Simulation summary

## Zn₂AsBr (R3m, rhombohedral), uniaxially strained by +0.75% along [112̄0]
DFT-r2SCAN results
energy relative to the unstrained cell: 0.255 meV/atom
uniaxial stress, positive in tension: 0.461 GPa